DFT results

When ScDyS3 in Pnma is calculated with Boltzmann equation in r2SCAN, the share of the lattice thermal conductivity that is tunnelling between modes at 300 K by the Boltzmann equation in r2SCAN is 13.71 %, the ratio of the best direction's lattice thermal conductivity to the worst's at 300 K by the Boltzmann equation in r2SCAN is 1.15, the lattice thermal conductivity in its worst direction at 300 K by the Boltzmann equation in r2SCAN is 1.97 W/(m K), the mean width of the phonons, as a share of their frequency, in r2SCAN at 300 K is 2.5 % and the mean lattice thermal conductivity at 300 K by the Boltzmann equation in r2SCAN is 2.14 W/(m K).